Calculated properties

crystal	system	functional	remark	reaction energy ΔE referenced to the isolated molecule and the bare glass, negative if favorable [eV]
amorphous CaMgSi$_2$O$_6$ network	reaction Si-O + HF → Si-F + H-O of one molecule with one Si-O bond, at one 1.6 Å bond picked as typical, with the attacked Si bonded to 4 O, and the leaving O to 1 Si, 1 Mg and 1 Ca at angles of 118° and 144° to the bond	rev-vdW-DF2 on r²SCAN+rVV10 geometries	the same calculation in r2SCAN+rVV10 missed its lab check on reaction energies; a learned potential made the glass; other bonds change too; the search is unsure in glasses with a metal; the molecule splits at another bond first	-0.06